Calculated properties

We ran r²SCAN on Cu2CrSe4 (P-42m) and found that its r2SCAN band gap without spin-orbit coupling is 0.19 eV.

When TaVGeC (P-6m2) is calculated with r²SCAN, the average Bader charge of Ta is 1.47 e, the average Bader charge of V is 1.28 e, the average Bader charge of Ge is -0.86 e and the average Bader charge of C is -1.89 e.

When Sr6Mn3FeO14 (Amm2) is calculated with r2SCAN+U, the bulk modulus is 145 GPa.

We ran r²SCAN on Ca2GaSn (Amm2) and found that its single-crystal elastic constant C11 is 94.4 GPa, its single-crystal elastic constant C12 is 19.8 GPa, its single-crystal elastic constant C13 is 21.5 GPa, its single-crystal elastic constant C22 is 77.3 GPa, its single-crystal elastic constant C23 is 18.2 GPa and its single-crystal elastic constant C33 is 92.0 GPa.

When SrRhCu2 (R-3m) is calculated with r²SCAN (remark: metallic, and in good metals electrons carry most of the heat), the bulk/shear modulus ratio is 2.58, the longitudinal speed of sound is 4.14 km/s, the shear wave velocity is 2.09 km/s, the average sound velocity is 2.34 km/s, the θ_Debye is 257 K and the minimum lattice thermal conductivity κ_min is 0.63 W/m-K.

When YScN2 (P4/mmm) is calculated with GW (G0W0@r2SCAN), the theoretical energy band gap is 1.08 eV.

When C9H14CdKN3O10 (P-1) is calculated with r2SCAN+rVV10, the bulk modulus is 28 GPa.

We ran r2SCAN+rVV10 on GeSiTe3 (P-31m) and found that its ε2 at 0.5 eV excluding the intraband (Drude) term is 13, its ε2 at 0.75 eV excluding the intraband (Drude) term is 11, its ε2 at 1 eV excluding the intraband (Drude) term is 7.7, its ε2 at 1.25 eV excluding the intraband (Drude) term is 8.3, its ε2 at 1.5 eV excluding the intraband (Drude) term is 6.9 and its ε2 at 2 eV excluding the intraband (Drude) term is 7.7.

We ran r²SCAN on ZrPd5Zn (P4/mmm) and found that its average Bader charge of Zr is 1.83 e, its average Bader charge of Pd is -0.45 e and its average Bader charge of Zn is 0.43 e.

When Ti4Ru5Ge (P4/mmm) is calculated with r²SCAN, the mean atomic volume is 14.2 Å3/atom.

We ran HSE06 on V2CTe2 (R-3m) and found that its theoretical energy band gap is 0.00 eV.

When SrAgPoF (P4/nmm) is calculated with r²SCAN, the in-plane (ab) hole effective mass is 0.36 m_e.

We ran r2SCAN+rVV10 on C11H13BrO3 (C2) and found that its energy above the ground-state hull is 188 meV per atom, its cohesive energy is 4.74 eV/atom and its mass density is 1.66 g/cc.

When BaPt6Sb4 (I-42m) is calculated with r²SCAN, the ε′(633 nm) is 0.37 and the imaginary part of the dielectric function at 633 nm is 18.

When LiLuP2S6 (C2/c) is calculated with r2SCAN+rVV10, the heat of formation is -1.03 eV/atom.

We ran r²SCAN on Ag4ZnIn2 (C2/m) and found that its occupation n_5p per In atom is 2.4 and its mean energy of the filled indium 5p states measured from the Fermi level is -3.31 eV.

We ran r2SCAN+rVV10 on C12H14N2S6 (P-1) and found that its hole effective mass along a direction 14° from [110] is 1.6 m_e and its hole effective mass along a direction 15° from [1−10] is 6.0 m_e.

When La3PtSn3 (C2/m) is calculated with r²SCAN, the La 5d PDOS at EF (states/eV/La atom) is 0.75, the La 4f PDOS at EF (states/eV/La atom) is 0.060, the Pt 5d PDOS at EF (states/eV/Pt atom) is 0.16, the Sn 5s PDOS at EF (states/eV/Sn atom) is 0.019 and the Sn 5p PDOS at EF (states/eV/Sn atom) is 0.25.

We ran r2SCAN+U on Cs3FeF6 (Fm-3m) and found that its mean atomic volume is 21.3 Å3/atom.

We ran r²SCAN on Y4PS2 (C2/m) and found that its C_abs/V of a small sphere in water (400–700 nm) is 22 μm²/μm³ and its C_abs/V of a small sphere in water (700–1350 nm) is 9.9 μm²/μm³.

We ran r2SCAN+rVV10 on Cs2NaGdSb2 (Ibam) and found that its heat of formation is -0.86 eV/atom.

When Fe2Ga2S5 (P63/mmc) is calculated with r2SCAN+rVV10, the Fe 3d PDOS at EF (states/eV/Fe atom) is 2.07, the Ga 4s PDOS at EF (states/eV/Ga atom) is 0.048, the Ga 4p PDOS at EF (states/eV/Ga atom) is 0.029 and the S 3p PDOS at EF (states/eV/S atom) is 0.10.

We ran r²SCAN on Ba2MnRhO6 (Fm-3m) and found that its TC is 521 K, its mean-field ordering temperature is 603 K, its Weiss constant θ is 603 K and its magnon bandwidth is 86 meV.

We ran r²SCAN on SrGeO3 (P21/c) and found that its effective electron mass at 6° to the ab-plane normal is 0.47 m_e and its me* perpendicular to that axis is 0.42 m_e.

When MoPt4Cu (C2/m) is calculated with r²SCAN, the N(EF) with SOC is 0.71 per eV per atom.

We ran r2SCAN+rVV10 on Mg2Al2Se5 (P-3m1) and found that its mean Bader atomic volume of magnesium is 5.9 Å^3, its mean Bader atomic volume of aluminum is 6.6 Å^3 and its mean Bader atomic volume of selenium is 36.7 Å^3.

When YbPdP (I41md) is calculated with r²SCAN, the mean energy of the filled phosphorus 3p states measured from the Fermi level is -3.56 eV.

When Ag2AuF6 (P21/c) is calculated with r²SCAN, the current spin polarisation P is -100 %.

When CsCdPdBr6 (C2) is calculated with r2SCAN+rVV10 shifted to the HSE06 gap, the theoretical blueshift of the absorption onset from the bandgap is 0.09 eV, the direct optical absorption onset E_onset at 10 μm⁻¹ is 2.53 eV, the direct absorption coefficient at 589 nm is 0.00 per μm and the ideal solar cell efficiency for a 0.5 μm thick absorber with direct absorption only is 13.9 %.

When MnInCl3 (C2/m) is calculated with r2SCAN+U+rVV10, the Mn–Cl nearest-neighbor distance is 2.46 Å and the In–Cl nearest-neighbor distance is 2.99 Å.

When K4SrP2S8 (Ibam) is calculated with HSE06, the theoretical minimum direct band gap is 4.09 eV and the theoretical Eg^SOC is 4.04 eV.

We ran r²SCAN on TiW6Cr (P4/mmm) and found that its reflectance at 450 nm is 55 %, its reflectance at 550 nm is 56 %, its reflectance at 633 nm is 60 % and its reflectance at 650 nm is 60 %.